Simulation summary

1. RuAsP in Pmn21: HSE06 + spin-orbit coupling intrinsic S at T = 600 K (DOS scattering model) 407 μV/K, intrinsic S at T = 900 K (DOS scattering model) 139 μV/K
2. Sm2Ta2O7Cl2 in C2/m, calculated at 300 K: DFT (r2SCAN) ω at 50% κ_ph accumulation 64 cm⁻¹, ω at 90% κ_ph accumulation 239 cm⁻¹
3. rhodium diantimonide in P21/c: DFT (r2SCAN) average self-force constant of Rh 204 N/m, average self-force constant of Sb 163 N/m
4. Ca2Zr7O16 in R-3: DFT (r2SCAN) root-mean-square displacement of calcium along the c axis at 298 K 0.078 angstrom, rms vibrational amplitude of calcium in a direction perpendicular to c at 298 K 0.088 angstrom, root-mean-square displacement of zirconium along the c axis at 298 K 0.057 angstrom, rms vibrational amplitude of zirconium in a direction perpendicular to c at 298 K 0.057 angstrom, root-mean-square displacement of oxygen along the c axis at 298 K 0.076 angstrom, rms vibrational amplitude of oxygen in a direction perpendicular to c at 298 K 0.076 angstrom
5. AgRuTeO6 in P-31c, at 600 K: DFT (r2SCAN) phonon thermal conductivity in the a direction inside one 100 nm grain 3.3 W/m-K, phonon thermal conductivity in the b direction inside one 100 nm grain 3.3 W/m-K, phonon thermal conductivity in the c direction inside one 100 nm grain 0.81 W/m-K
6. 6H-zinc(II) selenide in P63mc, holes in the valence band: r²SCAN + spin-orbit coupling Seebeck coefficient α for a doping density of 1e+18/cm³ at 300 K 499 μV/K, Seebeck coefficient α for a doping density of 1e+19/cm³ at 300 K 304 μV/K, Seebeck coefficient α for a doping density of 1e+20/cm³ at 300 K 126 μV/K, Seebeck coefficient α for a doping density of 1e+21/cm³ at 300 K 37 μV/K
7. CuPt-ordered Ga2AsP in R3m: r²SCAN + spin-orbit coupling intrinsic Seebeck coefficient at 900 K -286 μV/K
8. PtGe2 in Pnnm, at 300 K: DFT (r2SCAN) (remark: metallic, and in good metals electrons carry most of the heat; the lattice part leaves out scattering by electrons, so may be too high) electronic thermal conductivity LσT at 300 K (Wiedemann–Franz) 27 W/m-K, κ_lat (a axis) 7.9 W/m-K, phonon thermal conductivity along b 9.0 W/m-K, c-axis phonon thermal conductivity k_ph 4.0 W/m-K
9. AgNbS3 in Cmcm, n-type conduction: r²SCAN + spin-orbit coupling (remark: The undoped crystal's own electrons and holes change the coefficient by 10 μV/K or more up to 10²⁰ per cm³ at 300 K, up to 10²⁰ at 600 K and up to 10²⁰ at 900 K, and the second set's often at heavier doping and lower temperature too. Those values, of which some even have their sign reversed, hang on the overlap, and on giving electrons and holes the same relaxation time. r2SCAN can close a real gap. HSE06 gives these bands a gap of 0.29 eV) Seebeck coefficient α for a doping density of 1e+18/cm³ at 900 K 24 μV/K, Seebeck coefficient α for a doping density of 1e+19/cm³ at 900 K 18 μV/K, Seebeck coefficient α for a doping density of 1e+20/cm³ at 900 K -44 μV/K, Seebeck coefficient α for a doping density of 1e+21/cm³ at 900 K -85 μV/K
10. NiAsO4 in I41md, calculated at 300 K: r²SCAN+U ω at 50% κ_ph accumulation (100 nm grains) 153 cm⁻¹, ω at 90% κ_ph accumulation (100 nm grains) 363 cm⁻¹
11. Ca3Ge2P4 in P21/c, holes in the valence band: HSE06 + spin-orbit coupling Seebeck coefficient α for a doping density of 1e+18/cm³ at 300 K 436 μV/K, Seebeck coefficient α for a doping density of 1e+19/cm³ at 300 K 243 μV/K, Seebeck coefficient α for a doping density of 1e+20/cm³ at 300 K 84 μV/K, Seebeck coefficient α for a doping density of 1e+21/cm³ at 300 K 40 μV/K
12. alpha-quartz-type GaAsO4 in P3121: DFT (r2SCAN) frequency ω of the strongest infrared-active mode 848 cm⁻¹, intensity of the strongest infrared line 1189 km/mol, total infrared intensity 3373 km/mol, maximum polar LO phonon wavenumber 963 cm⁻¹
13. MnCrO3 in P-1, calculated at 600 K: r²SCAN+U third- to second-order force ratio F_3/F_2 in percent at classical thermal displacements 20, 4ph percentage of the scattering rate of heat-carrying modes 8, tunnelling contribution as a percentage of thermal conductivity 5
14. NaReO4 in I41/a, electrons: HSE06 + spin-orbit coupling Seebeck coefficient α for a doping density of 1e+18/cm³ at 900 K -767 μV/K, Seebeck coefficient α for a doping density of 1e+19/cm³ at 900 K -568 μV/K, Seebeck coefficient α for a doping density of 1e+20/cm³ at 900 K -370 μV/K, Seebeck coefficient α for a doping density of 1e+21/cm³ at 900 K -179 μV/K
15. V2GeC MAX phase: DFT (r2SCAN) Drude plasma energy 4.2 eV, rms Fermi velocity 0.34 ×10⁶ m/s, density of states at the Fermi level for both spins 0.68 per eV per atom, electron–phonon coupling constant λ 0.49, λ_tr 0.57, phonon energy at which the cumulative transport electron-phonon coupling reaches half its total 32 meV
16. beta-V3S: DFT (r2SCAN) per-axis rms displacement of V atoms from equilibrium at 0 K 0.040 angstrom, per-axis rms displacement of S atoms from equilibrium at 0 K 0.044 angstrom
17. tricalcium aluminate in I4/mmm: DFT (r2SCAN) static dielectric constant 15.5 [expt.: Ca3Al2O6 (Pa-3): static permittivity 14.5 (ceramic, microwave frequency, sintered at 1425 C)]
18. KAuTe in P63/mmc, n-type conduction: r²SCAN + spin-orbit coupling (remark: The undoped crystal's own electrons and holes change the coefficient by 10 μV/K or more up to 10¹⁹ per cm³ at 300 K, up to 10¹⁹ at 600 K and up to 10²⁰ at 900 K, and the second set's often at heavier doping and lower temperature too. Those values hang on the overlap, and on giving electrons and holes the same relaxation time. r2SCAN can close a real gap) Seebeck coefficient α for a doping density of 1e+18/cm³ at 600 K -65 μV/K, Seebeck coefficient α for a doping density of 1e+19/cm³ at 600 K -72 μV/K, Seebeck coefficient α for a doping density of 1e+20/cm³ at 600 K -56 μV/K
19. La3ScO6 in Cmc21, calculated at 300 K: DFT (r2SCAN) ω at 50% κ_ph accumulation 47 cm⁻¹, ω at 90% κ_ph accumulation 161 cm⁻¹
20. BaSnSiSe4 in P21/m: r²SCAN and r²SCAN+rVV10 (remark: has imaginary modes) ε_inf 6.84, refr. index 2.61, birefringence δ 0.133, normal-incidence reflectivity from ε_∞ 0.200, optical polarizability 31.6 Å³ per formula unit, maximum polar LO phonon wavenumber 449 cm⁻¹
21. La2OS2 in Cmc21: DFT (r2SCAN) per-axis rms displacement of La atoms from equilibrium at 298 K 0.083 angstrom, per-axis rms displacement of O atoms from equilibrium at 298 K 0.099 angstrom, per-axis rms displacement of S atoms from equilibrium at 298 K 0.095 angstrom
22. Cd2Ge2AsP3 in C2: r²SCAN + spin-orbit coupling (remark: The undoped crystal's own electrons and holes change the coefficient by 10 μV/K or more up to 10¹⁸ per cm³ at 900 K, and the second set's often at heavier doping and lower temperature too. Those values hang on the gap, and on giving electrons and holes the same relaxation time. r2SCAN usually makes a gap too narrow. HSE06 gives these bands a gap of 1.34 eV) intrinsic Seebeck coefficient at 600 K -485 μV/K, intrinsic Seebeck coefficient at 900 K -327 μV/K
23. CsNa2Be6(BO3)5 in C2, holes in the valence band: r²SCAN + spin-orbit coupling (remark: The holes are so heavy that they may hop rather than move in bands, which the calculation assumes) Seebeck coefficient α for a doping density of 1e+18/cm³ at 900 K 835 μV/K, Seebeck coefficient α for a doping density of 1e+19/cm³ at 900 K 637 μV/K, Seebeck coefficient α for a doping density of 1e+20/cm³ at 900 K 438 μV/K, Seebeck coefficient α for a doping density of 1e+21/cm³ at 900 K 240 μV/K
24. Ni2MnPtO8 in P2/m, at 300 K: r²SCAN+U median v_g (heat carriers, lowest-κ direction) 2.0 km/s, median relaxation time of heat-carrying phonons along the lowest-κ direction 11 ps
25. CaTi3O7 in Pnma: DFT (r2SCAN) frequency ω of the strongest infrared-active mode 514 cm⁻¹, intensity of the strongest infrared line 1622 km/mol, total infrared intensity 9963 km/mol, maximum polar LO phonon wavenumber 1041 cm⁻¹
26. Bi2P4O13 in C2/c, electrons: HSE06 + spin-orbit coupling Seebeck coefficient α for a doping density of 1e+18/cm³ at 600 K -716 μV/K, Seebeck coefficient α for a doping density of 1e+19/cm³ at 600 K -518 μV/K, Seebeck coefficient α for a doping density of 1e+20/cm³ at 600 K -319 μV/K, Seebeck coefficient α for a doping density of 1e+21/cm³ at 600 K -121 μV/K
27. Cu2VO3(AsO4) in Cm: r²SCAN and HSE06 ε_inf 3.83, lattice contribution to the static dielectric constant 8.06, refr. index 1.96, birefringence δ 0.185, normal-incidence reflectivity from ε_∞ 0.105, optical polarizability 16.1 Å³ per formula unit
28. Ba4In6O13 in Iba2: DFT (r2SCAN) (remark: signs depend on the cell's orientation) electro-optic coefficient r23 1.59 pm/V, electro-optic coefficient r42 0.99 pm/V, electro-optic coefficient r33 -0.79 pm/V, electro-optic coefficient r51 0.44 pm/V, electro-optic coefficient r13 0.39 pm/V
29. CaZrN2 in R-3m, holes in the valence band: HSE06 + spin-orbit coupling Seebeck coefficient α for a doping density of 1e+18/cm³ at 600 K 565 μV/K, Seebeck coefficient α for a doping density of 1e+19/cm³ at 600 K 368 μV/K, Seebeck coefficient α for a doping density of 1e+20/cm³ at 600 K 185 μV/K, Seebeck coefficient α for a doping density of 1e+21/cm³ at 600 K 73 μV/K
30. Ba3AlSb3 in Cmce: r²SCAN + spin-orbit coupling (remark: The undoped crystal's own electrons and holes change the coefficient by 10 μV/K or more up to 10¹⁸ per cm³ at 600 K and up to 10¹⁹ at 900 K, and the second set's often at heavier doping and lower temperature too. Those values hang on the gap, and on giving electrons and holes the same relaxation time. r2SCAN usually makes a gap too narrow. HSE06 gives these bands a gap of 0.80 eV) intrinsic Seebeck coefficient at 300 K -32 μV/K, intrinsic Seebeck coefficient at 600 K -54 μV/K, intrinsic Seebeck coefficient at 900 K -65 μV/K
31. perovskite KCoF3 in Pm-3m, at 300 K: r²SCAN+U third- to second-order force ratio F_3/F_2 in percent at classical thermal displacements 24, 4ph percentage of the scattering rate of heat-carrying modes 29, tunnelling contribution as a percentage of thermal conductivity 13
32. PbFCl-type zirconium oxysulfide: DFT (r2SCAN) static dielectric constant 21.8